DFT results

zinc orthostannate (space group I-42d) by DFT (LDA) => computed minimum vertical band gap 0.942 eV
In2YCsBr6 (space group R3) by DFT-PBEsol => average volume per atom 39.4 Å³ per atom
AgLi4Cl5 (space group R3m), ε = +2% along [1-100], all other strain components zero by DFT-r2SCAN (remark: without LO-TO splitting) => highest phonon wavenumber at q = 0 (without LO–TO splitting) 418 cm^-1
AgCsPo (space group P4/nmm), +3% biaxial (001) strain at constant perpendicular cell length by PBEsol+D3(BJ)-ATM+SOC => energy relative to the unstrained structure 8.937 meV/atom, avg. in-plane stress (+ = tension) 1.304 GPa